{"formula": "calcite-type AlBO3", "sg": "R-3c", "xc": "PBE0", "theoretical least direct gap [eV]": 8.87, "density [g/cm³]": 3.61, "energy above competing phases [meV/atom]": 24}
{"formula": "Co3CrO4(OH)4", "sg": "P212121", "xc": "HSE06", "theoretical least direct gap [eV]": 3.50}
{"formula": "cubic Tl2MgO4", "sg": "Fd-3m, cubic", "xc": "HSE06", "theoretical least direct gap [eV]": 1.70}
{"formula": "Rb2ReBr6", "sg": "Fm-3m", "xc": "r²SCAN+rVV10", "theoretical least direct gap [eV]": 1.83}
{"formula": "triclinic InHf2NbO8", "sg": "P1, triclinic", "xc": "HSE06", "theoretical least direct gap [eV]": 4.50}
{"formula": "orthorhombic RbAuS", "sg": "Pnma, orthorhombic", "xc": "r²SCAN+rVV10", "theoretical least direct gap [eV]": 2.46}
{"formula": "rhombohedral Sr4Hg3O7", "sg": "R-3m, rhombohedral", "xc": "r2SCAN", "theoretical least direct gap [eV]": 2.68}
{"formula": "orthorhombic ZnBe2MoN4", "sg": "Pmn21, orthorhombic", "xc": "HSE06", "theoretical least direct gap [eV]": 3.59}
{"formula": "monoclinic (ICl3O)(Cl2)", "sg": "Cm, monoclinic", "xc": "HSE06+D3", "theoretical least direct gap [eV]": 3.26, "density [g/cm³]": 2.62}
{"formula": "hexagonal La(CO3)F", "sg": "P-62m, hexagonal", "xc": "PBE0", "theoretical least direct gap [eV]": 7.83, "density [g/cm³]": 4.84, "energy above competing phases [meV/atom]": -3}
{"formula": "hexagonal NaAgTe", "sg": "P63/mmc, hexagonal", "xc": "HSE06", "theoretical least direct gap [eV]": 1.07}
{"formula": "orthorhombic CsAuBiAs", "sg": "C2221, orthorhombic", "xc": "HSE06", "theoretical least direct gap [eV]": 0.57}
{"formula": "tetragonal Li2SrSiS4", "sg": "I-42m, tetragonal", "xc": "HSE06", "theoretical least direct gap [eV]": 3.78, "expt.": "band gap = 3.94 eV (tetragonal)"}
{"formula": "hexagonal NaLiTe", "sg": "P63/mmc, hexagonal", "xc": "HSE06", "theoretical least direct gap [eV]": 2.92}
{"formula": "Y(OH)S", "sg": "P21/m", "xc": "HSE06", "theoretical least direct gap [eV]": 4.16}
{"formula": "orthorhombic Ca2ZrO4", "sg": "Pbam, orthorhombic", "xc": "HSE06", "theoretical least direct gap [eV]": 5.47}
{"formula": "tetragonal NaAu2TaSe4", "sg": "P-42m, tetragonal", "xc": "HSE06", "theoretical least direct gap [eV]": 2.08}
{"formula": "trigonal Rb2ScSe2F", "sg": "P-3m1, trigonal", "xc": "HSE06", "theoretical least direct gap [eV]": 3.15}
{"formula": "Er4Sc2O9", "sg": "C2/m", "xc": "HSE06", "remark": "4f levels left out", "theoretical least direct gap [eV]": 5.58}
{"formula": "wurtzite-derived Mg2PN3", "xc": "HSE06", "theoretical least direct gap [eV]": 5.79}
{"formula": "RbBeAs", "sg": "C2/m", "xc": "HSE06", "theoretical least direct gap [eV]": 2.26}
{"formula": "rhombohedral Rb2AgInBr6", "sg": "R-3, rhombohedral", "xc": "HSE06", "theoretical least direct gap [eV]": 2.32}
{"formula": "cubic Li2Zn3S4", "sg": "P-43m, cubic", "xc": "PBE", "theoretical least direct gap [eV]": 2.27}
{"formula": "trigonal Cs4Fe2O3Se2", "sg": "P-3m1, trigonal", "xc": "r²SCAN+rVV10", "theoretical least direct gap [eV]": 2.38}